Calculated properties

| Crystal | Space group | System | Method | Remark | Result |
|---|---|---|---|---|---|
| MgAl2O4 spinel | Fd-3m | Mo on Al's site | DFT-HSE06 | - | minimum Mo–O interatomic distance in charge state +3 1.89 Å; distance of the Mo atom from the lattice site, charge +3 0.00 Å; minimum Mo–O interatomic distance in charge state +2 1.90 Å; distance of the Mo atom from the lattice site, charge +2 0.00 Å; minimum Mo–O interatomic distance in charge state +1 2.00 Å; distance of the Mo atom from the lattice site, charge +1 0.00 Å |
| PZT 50/50 (Pb$_{2}$ZrTiO$_{6}$) | R3m, rhombohedral | Mo interstitial defect | DD-RSH-CAM | this charge state isn't settled | minimum Mo–O interatomic distance in charge state -1 2.14 Å; minimum Mo–O interatomic distance in charge state -2 2.16 Å |